At the r2SCAN meta-GGA level, cubic scandium(III) nitride (Fm-3m) ([110] tensile deformation with full transverse and shear relaxation) shows a transverse strain along [001] at 1% tensile strain of -0.2 %, a transverse strain along [001] at 2.5% tensile strain of -0.6 % and a transverse strain along [001] at 5% tensile strain of -1.2 %. At the DFT (PBEsol) level, hexagonal cobalt metal (P6<sub>3</sub>/mmc) ([2-1-10] tensile deformation with full transverse and shear relaxation) shows a lateral strain ε<sub>lat</sub> normal to the plane containing the load axis and [0001] at 1% longitudinal tensile strain of -0.4 %, a lateral strain ε<sub>lat</sub> normal to the plane containing the load axis and [0001] at 2.5% longitudinal tensile strain of -1.0 %, a lateral strain ε<sub>lat</sub> normal to the plane containing the load axis and [0001] at 5% longitudinal tensile strain of -2.1 %, a lateral strain ε<sub>lat</sub> normal to the plane containing the load axis and [0001] at 6.2% longitudinal tensile strain of -2.7 %, a lateral strain ε<sub>lat</sub> normal to the plane containing the load axis and [0001] at 7.5% longitudinal tensile strain of -3.3 % and a lateral strain ε<sub>lat</sub> normal to the plane containing the load axis and [0001] at 8.1% longitudinal tensile strain of -3.6 %. At the r2SCAN meta-GGA level, cubic scandium trialuminide (Pm-3m) (Cu3Au-type (L1_2), tensile loading in the [221] direction, zero transverse and shear stresses) shows a transverse strain along [1-10] at 1% tensile strain of -0.1 %, a transverse strain along [1-10] at 2.5% tensile strain of -0.3 %, a transverse strain along [1-10] at 5% tensile strain of -0.8 %, a transverse strain along [1-10] at 7.5% tensile strain of -1.1 %, a transverse strain along [1-10] at 10% tensile strain of -1.5 % and a transverse strain along [1-10] at 12.5% tensile strain of -1.7 %. According to r2SCAN meta-GGA, tetragonal niobium trialuminide (I4/mmm) (D022 structure, uniaxial tension along [001] at a constant hydrostatic tension of 2 GPa, all other stress components relaxed, stress and strain measured from the hydrostatic state) has a transverse strain along [100] at 15% tensile strain of -1.0 %. According to r2SCAN meta-GGA, orthorhombic iridium monosilicide (Pnma) (MnP-type, b < a < c, uniaxial tension along [100], all other stress components relaxed) has a transverse strain along [010] at 6.2% tensile strain of -4.2 % and a transverse strain along [010] at 7.5% tensile strain of -7.1 %. According to r2SCAN meta-GGA, cubic cobalt monosilicide (P2<sub>1</sub>3) (B20 structure, tension along [110], transverse stresses relaxed) has a lateral strain ε<sub>lat</sub> normal to the plane containing the load axis and [001] at 1% longitudinal tensile strain of -0.2 %, a lateral strain ε<sub>lat</sub> normal to the plane containing the load axis and [001] at 2.5% longitudinal tensile strain of -0.6 %, a lateral strain ε<sub>lat</sub> normal to the plane containing the load axis and [001] at 5% longitudinal tensile strain of -1.2 %, a lateral strain ε<sub>lat</sub> normal to the plane containing the load axis and [001] at 7.5% longitudinal tensile strain of -1.7 %, a lateral strain ε<sub>lat</sub> normal to the plane containing the load axis and [001] at 10% longitudinal tensile strain of -2.3 % and a lateral strain ε<sub>lat</sub> normal to the plane containing the load axis and [001] at 12.5% longitudinal tensile strain of -3.1 %. According to r2SCAN meta-GGA, an ordered substitutional alloy with O occupying 1/8 of the N sites in titanium(III) nitride (Fm-3m) (neutral Ti8N7O cell of symmetry Fm-3m, in tension along [100], other stresses relaxed) has a transverse strain along [010] at 12.5% tensile strain of -2.0 %, a transverse strain along [010] at 15% tensile strain of -2.4 % and a transverse strain along [010] at 17.5% tensile strain of -2.8 %. At the r2SCAN meta-GGA level, cubic common salt (Fm-3m) ([111] tensile deformation with full transverse and shear relaxation) shows a lateral strain ε<sub>lat</sub> normal to the plane containing the load axis and [1-10] at 1% longitudinal tensile strain of -0.3 %, a lateral strain ε<sub>lat</sub> normal to the plane containing the load axis and [1-10] at 2.5% longitudinal tensile strain of -0.7 %, a lateral strain ε<sub>lat</sub> normal to the plane containing the load axis and [1-10] at 5% longitudinal tensile strain of -1.2 %, a lateral strain ε<sub>lat</sub> normal to the plane containing the load axis and [1-10] at 7.5% longitudinal tensile strain of -1.7 %, a lateral strain ε<sub>lat</sub> normal to the plane containing the load axis and [1-10] at 10% longitudinal tensile strain of -2.2 % and a lateral strain ε<sub>lat</sub> normal to the plane containing the load axis and [1-10] at 12.5% longitudinal tensile strain of -2.6 %. At the r2SCAN meta-GGA level, orthorhombic disilicon dinitride oxide (Cmc2<sub>1</sub>) (sinoite structure, axes c < b < a, uniaxial tension along [001], other stresses relaxed) shows a transverse strain along [100] at 15% tensile strain of -3.3 %, a transverse strain along [100] at 17.5% tensile strain of -4.3 %, a transverse strain along [100] at 20% tensile strain of -5.0 %, a transverse strain along [100] at 22.5% tensile strain of -6.1 % and a transverse strain along [100] at 25% tensile strain of -6.7 %. At the r2SCAN meta-GGA level, an ordered alloy formed by replacing 1 out of every 16 W atoms with V in wolfram (Im-3m) (W<sub>15</sub>V cell in Pm-3m, no net charge, uniaxial-stress tension in [100], other stress components zero) shows a transverse strain along [010] at 1% tensile strain of -0.3 %, a transverse strain along [010] at 2.5% tensile strain of -0.6 %, a transverse strain along [010] at 5% tensile strain of -1.3 %, a transverse strain along [010] at 7.5% tensile strain of -2.0 %, a transverse strain along [010] at 10% tensile strain of -2.7 % and a transverse strain along [010] at 12.5% tensile strain of -3.5 %. According to r2SCAN meta-GGA, cubic burnt lime (Fm-3m) ([110] tensile deformation with full transverse and shear relaxation) (remark: past the first instability in r2SCAN) has a transverse strain along [001] at 17.5% tensile strain of -4.1 %, a transverse strain along [001] at 20% tensile strain of -4.7 %, a transverse strain along [001] at 22.5% tensile strain of -5.2 %, a transverse strain along [001] at 25% tensile strain of -5.6 %, a transverse strain along [001] at 27.5% tensile strain of -6.1 % and a transverse strain along [001] at 30% tensile strain of -6.6 %. According to r2SCAN meta-GGA, NbN (Fm-3m) (under a constant hydrostatic pressure of 8 GPa, in tension along [111], other stresses relaxed, stress and strain counted from the hydrostatic state) (remark: in r2SCAN the structure is unstable, or nearly so, even before it's strained) has a lateral strain ε<sub>lat</sub> normal to the plane containing the load axis and [1-10] at 25% longitudinal tensile strain of -7.5 %, a lateral strain ε<sub>lat</sub> normal to the plane containing the load axis and [1-10] at 27.5% longitudinal tensile strain of -7.8 %, a lateral strain ε<sub>lat</sub> normal to the plane containing the load axis and [1-10] at 30% longitudinal tensile strain of -8.2 %, a lateral strain ε<sub>lat</sub> normal to the plane containing the load axis and [1-10] at 32.5% longitudinal tensile strain of -8.5 %, a lateral strain ε<sub>lat</sub> normal to the plane containing the load axis and [1-10] at 35% longitudinal tensile strain of -8.7 % and a lateral strain ε<sub>lat</sub> normal to the plane containing the load axis and [1-10] at 37.5% longitudinal tensile strain of -8.8 %. At the r2SCAN meta-GGA level, hexagonal beryllium monoxide (P6<sub>3</sub>mc) (B4 structure, tensile axis ∥ [2-1-10], uniaxial stress state) shows a lateral strain ε<sub>lat</sub> normal to the plane containing the load axis and [0001] at 15% longitudinal tensile strain of -4.0 %, a lateral strain ε<sub>lat</sub> normal to the plane containing the load axis and [0001] at 17.5% longitudinal tensile strain of -4.7 % and a lateral strain ε<sub>lat</sub> normal to the plane containing the load axis and [0001] at 20% longitudinal tensile strain of -5.5 %. At the r2SCAN meta-GGA level, an ordered substitutional alloy with B occupying 1/8 of the Ga sites in gallium mononitride (P6<sub>3</sub>mc) (wurtzite, charge-neutral Ga<sub>7</sub>BN<sub>8</sub> supercell, space group P3m1, uniaxial tension along [0001], other stress components relaxed) shows a transverse strain along [2-1-10] at 1% tensile strain of -0.2 %, a transverse strain along [2-1-10] at 2.5% tensile strain of -0.4 %, a transverse strain along [2-1-10] at 5% tensile strain of -0.8 %, a transverse strain along [2-1-10] at 6.2% tensile strain of -1.0 %, a transverse strain along [2-1-10] at 7.5% tensile strain of -1.1 % and a transverse strain along [2-1-10] at 8.1% tensile strain of -1.2 %.